DFT results

Ti2ZrRuN4 (P-6m2, no. 187)
functional: HISS
theoretical energy band gap: 0.00 eV

In3GaP3Bi (Cm, no. 8)
functional: GGA-PBEsol
remark: without LO-TO splitting
highest-frequency Γ mode without LO–TO splitting: 333 cm^-1

Hf2VIn (P4/mmm), -0.5% biaxial strain in the (001) plane
functional: r²SCAN
electronic DOS in a window of about ±0.2 eV centered on the Fermi energy: 0.962 states/eV per atom
average electron speed at the Fermi level: 3.075 10⁵ m/s
energy difference ΔE with respect to the unstrained lattice: 0.402 meV/atom
avg. in-plane stress (+ = tension): -0.686 GPa

YSb2O4Cl (P4/mmm, no. 123)
functional: GGA-PBEsol
Debye temperature derived from elastic moduli: 377.5 K